We ran TASK on MgBiO3 (space group R-3) and found that its computed band gap is 1.40 eV.

We ran r2SCAN+D3(BJ)-ATM on MgCd3SeS3 (space group R3m) and found that its computed band gap is 1.95 eV.

When NaBiHf2O6 (space group Imm2) (+2% uniaxial strain along [001], other dimensions held) is calculated with HSE06 hybrid DFT, the computed band gap is 4.34 eV.

When HfZrC (space group Pmn21) (on the lattice of HfTiC) is calculated with r2SCAN+SOC, the computed band gap is 0.00 eV.

When In2GaAlN4 (space group R3m) is calculated with GW (G₀W₀@r2SCAN), the computed band gap is 1.44 eV.

We ran GGA-PBEsol on LaLuTa2O8 (space group C2) and found that its computed band gap is 3.99 eV.

When TiAg2Au (space group Fmmm) is calculated with BEEF-vdW, the computed band gap is 0.00 eV.

When CdMg2Te3 (space group Cc) is calculated with evGW0@r2SCAN, the computed band gap is 3.22 eV.

We ran optB88-vdW on Zn2GeSiN4 (space group Pm) (on the lattice of Zn2SnSiN4) and found that its computed band gap is 0.42 eV.

When Na2ZrAs2 (space group P-3m1) is calculated with M06-SX, the computed band gap is 0.54 eV.

We ran HSE12s on TaNi2Ga (space group Fm-3m) and found that its computed band gap is 0.00 eV.

We ran HSE06 hybrid DFT on orthorhombic tantalum(V) nitride (+0.75% biaxial strain in the (010) plane) and found that its computed band gap is 2.13 eV.